DFT results

Q: What does MACE-MPA-0 (machine-learned potential) give for ordered Zn0.25Cd0.75 (space group #71) (remark: doubtful: the cell and its end members may not have kept one structure)?
A: The mixing energy relative to Zn and Cd in the P63/mmc structure is 33.02 meV/atom.

Q: What does r2SCAN meta-GGA give for a sheet of LaYGeI2 (space group R3m) (1 layer) (remark: doubtful)?
A: The ionization energy is 4.98 eV.